- Mo substituting for Al at the Σ3 (112)[1-10] symmetric tilt grain boundary in CsCl-type NiAl, one solute atom per 0.80 nm²: GGA-PBEsol (remark: not checked against measurements) E_seg at the most stable segregation site, relative to a substitutional site in bulk NiAl (negative if bound) -0.23 eV
- the aqueous equilibrium [Pt(H2O)4]²⁺ + C2H3N3 ⇌ [Pt(C2H3N3)(H2O)3]²⁺ + H2O, ligand, in any protonation state: 1,2,4-triazole: PBE0-D3(BJ)/SMD//B3LYP-D4 with 12 explicit outer waters (remark: the same calculation in ωB97M-V/SMD missed its lab check; the method's mean absolute error on like measurements is 2.2 log units) log₁₀ K_bind (25 °C) 11.5
- the gas-phase dissociative ionization e⁻ + HfCl3(OSiH3) → HfCl3 + SiH3O⁺ (rearranged) + 2 e⁻: ωB97M-V//ωB97X-D3(BJ) (remark: not checked against measurements) thermochemical threshold at 0 K 12.21 eV
- Al-doped Σ5 (001) twist grain boundary of fcc Cu, solute in place of Cu, solute density per area 3.13 nm⁻²: PBEsol + Landauer transport (remark: the same calculation in r2SCAN missed its lab check on pure metals' clean boundaries; may not be converged) solute-induced increase in specific grain boundary resistance 0.036 fΩ m², ASR (area-specific resistance) 0.197 fΩ m², 1 − T̄ (T̄ = mean electron transmission probability) 17.9 %, areal Landauer conductance 0.9115 ×10¹⁵ S/m²
- Ni3Si in No. 221, N_{i} migration, N2 atmosphere at 1 bar, treated as a dilute solid solution with no compound precipitation: r²SCAN + harmonic transition-state theory (remark: not checked against measurements; reaching this path from the most stable site may cost more) log₁₀ of the permeability Φ (atoms m⁻¹ s⁻¹) at 100 °C -24.9, log₁₀ of the permeability Φ (atoms m⁻¹ s⁻¹) at 400 °C -5.8, log₁₀ of the permeability Φ (atoms m⁻¹ s⁻¹) at 800 °C 3.2
- bare cubic TaN(100), distorted, surface Ta atom (bonded to 5 N, and to O of the adsorbate; 0.6 Å below the adsorbate-free surface's top heavy atom) beside reacted CO (turned into CNO (with N from the slab, on Ta)), coverage 0.65 per nm²: r²SCAN ΔSCF on r²SCAN+rVV10 geometries (remark: its lab check passed, but had no case like this; the thin slab distorts; the surface is metastable, as it has a lower form; includes a rearrangement of the slab; the slab is probably too thin, so it may be 0.4 eV off; its calibration, in a metal, may not carry over; other products may be lower) Ta 4f7/2 BE (vs. EF, one-point calibration to experiment) 23.98 eV
- the gas-phase dissociation ZrCpF3⁺ → ZrCpF2⁺ + F: ωB97M-V//ωB97X-D3(BJ) (remark: not checked against measurements) E_diss at 0 K 3.96 eV
- bcc Rb, r2SCAN-optimized geometry: r²SCAN with spin–orbit coupling + Boltzmann transport with a constant mean free path (remark: not checked against measurements) orbital magnetoresistance with the field perpendicular to the current (three-axis average, field × mean free path = 100 T nm) 0.00 %, orbital magnetoresistance with the field perpendicular to the current (three-axis average, field × mean free path = 1000 T nm) 0.014 %, orbital contribution to the longitudinal magnetoresistance at Bλ = 100 T nm, averaged over x, y and z 0.00 %, orbital contribution to the longitudinal magnetoresistance at Bλ = 1000 T nm, averaged over x, y and z 0.006 %
- amorphous ternary oxide containing indium and gallium in a mole ratio of 1 to 1, O atom (bonded to 1 In and 2 Ga at 1.78 to 2.11 Å), no defects, quench #3: LAK on r²SCAN geometries (remark: such values missed their lab check; a learned potential made the glass) ¹⁷O C_Q 3.59 MHz
- Hf0.5Zr0.5O2 in the monoclinic P21/c phase, Al substituting on 3.12% of cation sites and F on 1.56% of anion sites, stress-free, Zr16Hf15AlO63F SQS supercell, one configuration: HSE06 (remark: not checked against measurements) mean optical dielectric constant 4.33
- clean Mo(110), hexamethyldisilazane adsorbed, lateral cell area: 1.12 nm²: r²SCAN+rVV10 adsorption energy of the intact molecule, negative when bound -1.08 eV
- aqueous cleavage of the Si-O bond of SiF3-OB(OH)3⁻ (a cluster model of borosilicate glass) by acid hydrolysis with H3O⁺, 3 added explicit waters, c(etchant) = 1 mol/L, along the associative path: ωB97M-V/SMD//B3LYP-D4 (remark: this method missed its lab check) electronic complexation energy (reactant complex minus separated reactants) -76.1 kJ mol⁻¹, electronic energy of the first transition state (Si-O bond formation) relative to the separated reactants -62.3 kJ mol⁻¹, electronic energy of formation of the first intermediate (adduct) from the isolated reactants -73.6 kJ mol⁻¹, electronic energy of TS2 (H transfer) relative to the separated reactants -51.3 kJ mol⁻¹, electronic energy of the second intermediate (adduct) relative to the isolated reactants -78.8 kJ mol⁻¹, electronic energy of the third transition state (hydrogen transfer) with respect to the separated reactants -63.0 kJ mol⁻¹
- cubic Laves phase NbBe2, r2SCAN-optimized geometry: r²SCAN + Boltzmann transport with a constant mean free path (remark: not checked against measurements) orbital magnetoresistance with the field perpendicular to the current (three-axis average, field × mean free path = 100 T nm) 2.0 %, orbital magnetoresistance with the field perpendicular to the current (three-axis average, field × mean free path = 1000 T nm) 57 %, orbital contribution to the longitudinal magnetoresistance at Bλ = 100 T nm, averaged over x, y and z 0.96 %, orbital contribution to the longitudinal magnetoresistance at Bλ = 1000 T nm, averaged over x, y and z 18 %
- TaAs in No. 109: RPBE on rescaled r²SCAN geometries DOS_bulk(EF) 0.0361 states/(eV atom)
- amorphous SiO2 with 4.1 OH/nm², reaction O-H* + TiCl4 → O-TiCl3* + HCl at a full inhibitor layer of acetic acid (bound by AcOH + OH* → C2H3O2* + H2O; 3.4 per nm²), 1.45 nm² surface unit cell, gas-phase pressure of 10 Pa: transition-state theory on HSE06-D3(BJ)//r²SCAN+rVV10 (remark: not checked against measurements; one patch of a glass that a learned potential made; the slab has a lower form; with estimated vibrations) log10 of the site-normalised net rate (s⁻¹) at 150 °C, parallel reactions not considered -8.0, log10 of the site-normalised net rate (s⁻¹) at 250 °C, parallel reactions not considered -6.6, log10 of the site-normalised net rate (s⁻¹) at 350 °C, parallel reactions not considered -5.6
- mono-H-terminated Si(100)-(2×1) (one H bonded to each dimer atom), etch step (*Ge)2(*GeH)SiF + HF(g) → (*Ge)2SiF2 + *GeH2 (HF breaking the Si-Ge dimer bond; Ge in place of three of the site's Si neighbours), lateral cell area of 1.18 nm²: RPBE//r²SCAN+rVV10 (remark: r2SCAN+rVV10 missed its lab check on barriers) intrinsic activation energy (relative to the adsorbed reactant) 1.39 eV, transition-state energy vs. reactants at infinite separation 1.33 eV, Ea,rev 2.17 eV
- β-Si3N4, chromium-on-silicon substitution, charge +1, spin 1/2, about Cs symmetry, nucleus: Si with 4 N at 1.72 to 1.76 Å, 3.11 Å from the atom with the most spin, mean of 2 alike: DD-PBE0 on HSE06 geometries local spin population from Voronoi analysis 0.003 electrons
- the reaction Co(iPr-dad)2* → Co(CH3CH(CH3)NCHCNCH(CH3)CH3)(iPr-dad)* + H* on Co/Si-terminated CoSi(100) precovered with 20.5 Co per nm², 1.56 nm² cell, iPr-dad: 1,4-diisopropyl-1,4-diazabutadiene: RPBE//rev-vdW-DF2 (remark: a structure isn't fully relaxed; may include the slab's own magnetism) transition-state energy relative to the gas-phase reactant 1.01 eV
- isolated neutral Au–Pb diatomic system, collision: head-on, energy: CM frame, electronic state: lowest found: scalar-relativistic PBE0 (remark: not checked against measurements) r_min at 300 eV 1.066 Å, r_min at 1000 eV 0.808 Å, r_min at 3000 eV 0.605 Å
- amorphous InGaZnO4, O atom (neighbours Ga at 1.88 Å (which has 4 O), Ga at 1.91 Å (4 O), Zn at 2.05 Å (4 O), Zn at 2.23 Å (4 O); 2.73 Å from the defect) at an O vacancy holding two H (charge 0; as two H on metals; the missing O was bonded to 2 Ga and 1 Zn; nearest metals Ga at 1.9 Å, Zn at 2.1 Å, Ga at 2.5 Å, Ga at 3.1 Å and Zn at 3.4 Å): r²SCAN (remark: such values missed their lab check; a learned potential made the glass) ¹⁷O C_Q 4.10 MHz, η (EFG) 0.37
- monoclinic HfO2 in No. 14, chromium-on-hafnium substitution, charge +1, spin 1/2, about C1 symmetry, nucleus: O with 1 Cr at 1.64 Å and 2 Hf at 2.40 to 2.52 Å, 1.64 Å from the atom with the most spin: HSE06 site-projected net spin of p character (PAW sphere) -0.153 electrons
- Ge(100)-(2×1), with one Cl on each dimer atom, etch step (*Ge)GeCl3 → *GeCl + GeCl2(g) (GeCl2 leaving; once the site has reacted with 2 HCl), 1.28 nm² cell: r²SCAN+rVV10 (remark: includes the strain of a crowded layer) zero-point energy correction to the barrier height -0.03 eV, zero-point correction to the reaction energy to the separated products -0.05 eV
- β-Ga2O3, complex of hydrogen in an interstitial position and a zinc-on-gallium substitution, defect charge 0, Ga site with CN = 4, host d(Ga–O) = 1.84–1.87 Å: r²SCAN (remark: such values missed their lab check) initial-state O 1s core-level binding energy shift relative to the pristine crystal for an atom 1.1 Å from the defect center 1.13 eV, initial-state O 1s core-level binding energy shift relative to the pristine crystal for an atom 2.0 Å from the defect center -0.38 eV, initial-state O 1s core-level binding-energy shift relative to the perfect crystal (single atom 2.4 Å from the defect center, lower value of the 2 inequivalent sites at that distance) -0.66 eV, initial-state O 1s core-level shift (CLS, binding-energy scale) from pristine bulk for one atom in the shell 2.4 Å from the defect center, higher in value of the shell's 2 site classes 0.62 eV, initial-state O 1s core-level binding energy shift relative to the pristine crystal for an atom 2.8 Å from the defect center -0.54 eV, O 1s ΔBE (initial state, defective minus perfect crystal, 2-atom average at 2.9 Å from the defect center) 0.03 eV
- the aqueous cleavage of the Si-N bond of Si(NH2)2F-NHSiH3 (a cluster model of silicon nitride) by HF, 3 further explicit waters, etchant at 1 mol/L, associative path: LC-ωPBE-D3(BJ)/SMD//B3LYP-D4 (remark: this method missed its lab check) Gibbs free energy change for forming the third intermediate (adduct) from the isolated reactants at 25 °C -86.9 kJ mol⁻¹, relative Gibbs energy of intermediate 4 (adduct, 25 °C, separated reactants taken as zero) -41.1 kJ mol⁻¹, free energy ΔG at 25 °C of transition state 5 (transfer of hydrogen) relative to the free reactants -36.0 kJ mol⁻¹, Gibbs free energy at 25 °C of adduct intermediate Int5 referenced to the infinitely separated reactants -51.7 kJ mol⁻¹, G(TS6, Si-N breaking) − G(separated reactants) at 25 °C -29.4 kJ mol⁻¹, Gibbs free energy of the product complex relative to the separated reactants at 25 °C -108.9 kJ mol⁻¹
- clean Ru(0001), tetrakis(dimethylamido)hafnium adsorbed on a full inhibitor layer of diethyl sulfide (bound by Et2S → C2H5S* + C2H5*; 2.5 per nm²), less one molecule per cell,, lateral cell area: 1.57 nm²: optB88-vdW//r²SCAN+rVV10 (remark: not checked against measurements) adsorption energy of the intact molecule, negative when bound -1.36 eV
- overlayer of H atoms on C49-TiSi2(021) (Si termination, a < c < b), simulation cell of 1.36 nm² in the surface plane: rev-vdW-DF2 (remark: not checked against measurements; the surface itself rearranges) average formation energy per adsorbed species at 22.1 per square nanometre, relative to H2 in the gas phase -0.10 eV, average formation energy per adsorbed species at 23.6 per square nanometre, relative to H2 in the gas phase -0.08 eV
- an isolated pair of neutral Tc and Pd atoms, lowest electronic state found, relative to the separate atoms: scalar-relativistic PBE0 (remark: not checked against measurements) interaction energy ΔE_int at 0.3 Å 11551.5 eV, interaction energy ΔE_int at 0.35 Å 7944.9 eV, interaction energy ΔE_int at 0.4 Å 5466.8 eV, interaction energy ΔE_int at 0.45 Å 3873.4 eV, interaction energy ΔE_int at 0.5 Å 2839.3 eV, interaction energy ΔE_int at 0.6 Å 1622.3 eV
- theta-Al2O3 (001) slab model (space group C2/m, 6 cation layers, no substrate), indexed using lattice parameters 11.8, 2.9 and 5.6 Å, 2×1 simulation cell, 1 NH3 per 34 Å² added to each of the two surfaces: one-shot HSE06 on r²SCAN+rVV10 orbitals and geometries (remark: not checked against measurements; sensitive to the arrangement of H) change in ionization potential relative to the bare film (from the bulk VBM, averaged over both surfaces) -1.13 eV
- beta-SiC, zinc in an interstitial position, q = +2: GGA-PBEsol isotropic on-site force constant of Zn 20.3 eV/Å²
- the aqueous reaction CH3C(O)OOH + SiF(SiH3)3 → CH3COOH + SiF(SiH3)2(OSiH3), undissociated molecules at 1 mol/L in pure water, no explicit solvent: ωB97M-V/C-PCM//B3LYP-D4 (remark: checked against only a few measurements) G(products) − G(reactants) at 25 °C -521.4 kJ mol⁻¹
- Ta2O5 (amorphous), reaction Ta-O + HF → Ta-F + H-O of one molecule with one Ta-O bond, one representative bond, d(Ta–O) = 2.07 Å, forming ∠Ta–O–Ta = 106° and 106°, attacked Ta bound to 6 O, leaving O to 3 Ta: PBE0-D3(BJ) on r²SCAN+rVV10 geometries (remark: a learned potential made the glass; the attacked bond doesn't fully break; a higher saddle may lie on the way) theoretical supercell bandgap at the Γ point in the transition state 5.46 eV
- ZrSi in No. 63, vacancy-mediated Si self-diffusion jump, 3.76 Å hop along (0, 0, -1) in fractional coordinates: r²SCAN (remark: not checked against measurements) energy barrier Eb 4.70 eV